Mg hopping along the coincidence-site interface of Cu(111) with Si-terminated cubic 3C-SiC(111), matched at 13:9 surface cells, rotated by 13.9°, SiC strained by -1.4% and -1.4% | DFT-PBEsol (remark: the same calculation in r2SCAN missed its lab check; an idealized interface) | segregation energy relative to the most stable site in bulk Cu (negative = favourable): -0.22 eV
S diffusion along the coincidence interface of Cu(111) with Ta-terminated trigonal Ta2N(0001), matched at 13:9 surface cells, rotated by 13.9°, Ta2N strained by -1.2% and -1.2% | DFT-PBEsol (remark: the same calculation in r2SCAN missed its lab check; an idealized interface) | segregation energy relative to the most stable site in bulk Cu (negative = favourable): -0.95 eV
Pt diffusion along the Σ3 (111)[1-10] symmetric tilt grain boundary in fcc Cu | DFT-PBEsol (remark: the same calculation in r2SCAN missed its lab check) | segregation energy relative to the most stable site in bulk Cu (negative = favourable): 0.02 eV
Al diffusion along the coincidence interface of Cu(111) with Ru(0001), matched at 13:12 surface cells, rotated by 16.1°, Ru strained by -2.7% and -2.7% | DFT-r2SCAN (remark: this method missed its lab check; an idealized interface) | segregation energy relative to the most stable site in bulk Cu (negative = favourable): -0.37 eV
migration of silicon in the plane of the coincidence interface between Cu(111) and the N-terminated (111) face of TiN, matched at 4:3 surface cells, rotated by 30°, TiN strained by -2.4% and -2.4% | DFT-PBEsol (remark: the same calculation in r2SCAN missed its lab check; an idealized interface) | segregation energy relative to the most stable site in bulk Cu (negative = favourable): -0.36 eV
interfacial diffusion of Zr at the Cu(111)/TaN(0001) coincidence interface with Ta-terminated WC-type TaN, matched at 4:3 surface cells, rotated by 30°, TaN strained by -0.6% and -0.6% | RPBE (remark: the same calculation in r2SCAN missed its lab check; an idealized interface) | segregation energy relative to the most stable site in bulk Cu (negative = favourable): -0.38 eV
Zr diffusion along the coincidence-site-lattice interface between Cu(111) and Al-terminated α-Al2O3(0001), matched at 13:4 surface cells, rotated by 13.9°, Al2O3 strained by -4.2% and -4.2% | DFT-r2SCAN (remark: this method missed its lab check; an idealized interface; metastable, as the host can rebuild around the defect; the cell's two interfaces act on each other across the thin layer) | segregation energy relative to the most stable site in bulk Cu (negative = favourable): -2.94 eV